MgV₂O₂F₆ (P1, no. 1) was studied in r2SCAN+U and HSE06 (remark: signs depend on the cell's orientation), where its piezoelectric stress coefficient e11 equals -0.26 C/m2, its piezoelectric stress coefficient e12 equals -0.18 C/m2, its piezoelectric stress coefficient e13 equals -0.09 C/m2, its piezoelectric stress coefficient e14 equals -0.16 C/m2, its piezoelectric stress coefficient e15 equals 0.09 C/m2 and its piezoelectric stress coefficient e16 equals -0.05 C/m2.

Within r2SCAN+rVV10, CsSmMnSe₃ (Cmcm, no. 63) is found to have a per cent change in a-axis length for a unit-cell volume change of 1 per cent of 0.24, a Δb/b (%) per 1% ΔV/V of 0.56 and a linear strain along c (%) per 1% increase in volume of 0.20.

SrSb2Se4 (Cmcm) was studied in r2SCAN+rVV10 (remark: has imaginary modes; may be too low, without LO-TO splitting), where its maximum phonon frequency equals 209 cm⁻¹.

Within r2SCAN meta-GGA, Hf₇ZrO₁₆ (I-4m2, no. 119) is found to have a band center of the strongest IR absorption of 463 cm⁻¹, an intensity of the strongest IR band of 9702 km/mol, a sum of IR intensities of 25637 km/mol and a maximum polar-mode LO frequency ωLO of 727 cm⁻¹.

Within r2SCAN meta-GGA, Sr3Ga2N4 (Pnna) (at 300 K) is found to have a median phonon MFP for thermal transport of 20 nm, a median group velocity of heat-carrying phonons of 2.6 km s⁻¹ and a κ-weighted median phonon relaxation time of 7.6 ps.

lithium hexahydroxoplatinate(IV) (P-3, no. 147) was studied in r2SCAN+rVV10, where its root-mean-square displacement of hydrogen along the c axis at 298 K equals 0.142 angstrom and its rms displacement of H perpendicular to c at 298 K equals 0.159 angstrom.

MnSbO₄ (Cmmm, no. 65) was studied in r2SCAN+U, where its calculated band gap equals 1.9 eV.

Within r2SCAN meta-GGA, pyrite-type SnN₂ is found to have a mean on-site force constant Φii of Sn of 310 N/m and a mean on-site force constant Φii of N of 297 N/m.

Within r2SCAN+U, ZnFeF₄ (Cmmm, no. 65) (300 K) is found to have a median phonon MFP for thermal transport of 14 nm, a median group velocity of heat-carrying phonons of 2.7 km s⁻¹ and a κ-weighted median phonon relaxation time of 4.5 ps.

Li14P2O3N6 (P-3) was studied in r2SCAN meta-GGA, where its high-frequency dielectric constant equals 3.46, its ionic contribution to the dielectric constant equals 4.87, its refr. index equals 1.86, its birefringence Δn equals 0.094, its optical reflectivity at photon energies below Eg equals 0.090 and its αe equals 23.5 Å³ per formula unit.

N-type conduction in Ca₄O₃F₂ (C2/m, no. 12) was studied in r2SCAN with spin–orbit coupling, where its maximum power factor divided by relaxation time at 300 K with a Seebeck coefficient magnitude of at least 100 μV/K equals 3.2 ×10¹⁰ W/(m K² s) and its maximum power factor divided by relaxation time at 600 K with a Seebeck coefficient magnitude of at least 100 μV/K equals 18 ×10¹⁰ W/(m K² s).

Within r2SCAN and r2SCAN+rVV10, Ga2SbAs (I-42d) is found to have a total (electronic + ionic) dielectric constant of 15.